Computed values

Calculations on B19 WIr (crystal structure from r2SCAN, cell edges b, a, c in order of increasing length) with r2SCAN + Boltzmann transport with a constant relaxation time (remark: this method missed its lab check on Hall coefficients for a constant mean free path) yield an ordinary Hall effect (OHE) coefficient in a weak a-axis magnetic field at 295 K (negative for electrons) of 2.18 ×10⁻¹⁰ m³/C, a low-field Hall coefficient R0 for H ∥ b at T = 295 K of 2.73 ×10⁻¹⁰ m³/C, a low-field ordinary Hall coefficient RH at 295 K for B ∥ c of 1.22 ×10⁻¹⁰ m³/C and an ordinary RH at 295 K (low-field limit, directional average, negative if electron-like) of 2.04 ×10⁻¹⁰ m³/C.
Calculations on an O atom (bonded to 2 Ga and 2 Zn; 3.08 Å from the defect) at an O vacancy holding one H (charge +1; as H on metal; the missing O was bonded to 3 Ga; nearest metals Ga at 1.9 Å, Ga at 2.4 Å, Ga at 2.6 Å, Ga at 3.0 Å and Zn at 3.3 Å) in a-GaZnO (Ga:Zn = 2:1) with LAK on r2SCAN geometries (remark: such values missed their lab check; a learned potential made the glass; includes a lasting rearrangement of the glass) yield a ¹⁷O NMR quadrupolar coupling parameter C_Q of -3.09 MHz.
With PBEsol + defect scattering theory, we obtain for Mn_Al in intermetallic CuAl2 (I4/mcm) (remark: not checked against measurements; the functionals differ widely) a direction-averaged residual resistivity per atomic percent in the dilute limit of 6.72 μΩ cm per at.%.
Calculations on an adlayer of CH3C on Ru(10-11) (0.93 nm² cell) with RPBE//rev-vdW-DF2 yield a mean energy of formation per adsorbate from CH4(g) and H2(g) at 8.6 per nm² of 1.76 eV, a mean energy of formation per adsorbate from CH4(g) and H2(g) at 9.7 per nm² of 2.01 eV and a mean energy of formation per adsorbate from CH4(g) and H2(g) at 10.8 per nm² of 2.23 eV.
With r2SCAN-D4//ωB97X-D3(BJ), we obtain for gaseous Ru(O2CH) (name: (formato)ruthenium) (remark: not checked against measurements) an IE_v of 8.08 eV, an adiabatic ionization energy of 7.70 eV and an adiabatic electron affinity of 1.23 eV.
With r2SCAN-D4//ωB97X-D3(BJ), we obtain for the electron-induced cleavage of a free Ir(CO)(N2) molecule into neutral Ir(CO), the N2⁺ fragment ion and 2 outgoing electrons (remark: not checked against measurements) a thermodynamic threshold (T = 0 K) of 16.86 eV.
Calculations on CH3CH2CH3* dissociation to CH3CH2CH2* + H* at the (321) surface of molybdenum with rev-vdW-DF2 (remark: not checked against measurements) yield a ΔE_rxn (species adsorbed separately) of -0.87 eV.
Calculations on the gas-phase ion-pair formation e⁻ + MoF4(OH) → MoF4⁺ + OH⁻ + e⁻ with PBE0-D3(BJ)//ωB97X-D3(BJ) (remark: not checked against measurements) yield a thermodynamic threshold (T = 0 K) of 11.17 eV.
Calculations on an added oxygen atom in amorphous WN (averaged over the simulated samples) with DFT (r2SCAN) (remark: not checked against measurements; one hop may have a higher saddle; an unconverged hop may be higher; leaves out a cell with no converged saddle; a learned potential made the glass) yield a zero-point correction to the activation energy of permeation (from triplet O2 gas) of 0.02 eV.
Calculations on a Ga atom (bonded to 5 O; 3.90 Å from the defect) at an O vacancy (charge 0; the missing O was bonded to 3 Ga; nearest metals Ga at 1.3 Å, Ga at 1.7 Å, Ga at 2.4 Å, Ga at 3.3 Å and Ga at 3.7 Å) in am-Ga2O3 with HSE06 on r2SCAN geometries (remark: such values missed their lab check; a learned potential made the glass) yield a C_Q(⁷¹Ga) of -20.6 MHz.
With a collision-limit estimate on r2SCAN-D4//PBE0-D3(BJ), we obtain for the gas-phase reaction ScCp2(NiPr2) → ScCp2 + NiPr2 (remark: not checked against measurements) a log10 k∞ (s⁻¹), upper bound, 200 °C of -9.4, a log10 k∞ (s⁻¹), upper bound, 300 °C of -4.1 and a log10 k∞ (s⁻¹), upper bound, 400 °C of -0.4.
With LAK, we obtain for intermetallic BaMg2 (P6_3/mmc) (r2SCAN-relaxed structure) a (ρ₀λ)_a, constant mean free path of 18.3 ×10⁻¹⁶ Ω m², a ρλ along the c axis at constant λ of 54.7 ×10⁻¹⁶ Ω m² and a resistivity times electron mean free path (same λ for all states, from the directional mean of the conductivity) of 23.6 ×10⁻¹⁶ Ω m².